DFT results

Calculations on Tc replacing Mg in magnesium monoxide (charge +2, spin 3/2, about Oh symmetry, nucleus: Tc with 6 O at 2.02 Å, part of the defect and with the most spin) with PBEsol on HSE06 geometries (remark: transition-metal guests' couplings missed their lab check; the orbital term is left out, and may be large) yield an isotropic ⁹⁹Tc hyperfine coupling a of -233 MHz and a technetium-99 anisotropic hyperfine coupling b (A∥ = a + 2b) of 0.00 MHz.

With HSE06, we obtain for Tc on Al's site in α-Al2O3 (R-3c) (charge -1, spin 1/2, about C3 symmetry, nucleus: Tc with 6 O at 2.07 to 2.10 Å, part of the defect and with the most spin) (remark: transition-metal guests' couplings missed their lab check; the orbital term is left out, and may be large) an isotropic ⁹⁹Tc hyperfine coupling a of -334 MHz and a technetium-99 anisotropic hyperfine coupling b (A∥ = a + 2b) of 113 MHz.